crystal	system	functional	remark	relative energy (polar phase set to zero) [meV per 8-atom cell]
single-layer NbOI2-type TaOBrI with Br up and I down	nonpolar reference, fully relaxed	r2SCAN	not checked against measurements; it has no polar well	0.01
single-layer NbOI2-type NbOClI with Cl up and I down	paraelectric reference structure, lattice constants of the ferroelectric phase	PBEsol	not checked against measurements	8.98
monolayer TaOI2 (NbOI2 type)	paraelectric reference structure, lattice constants of the ferroelectric phase	r2SCAN	not checked against measurements; it has no polar well	0.0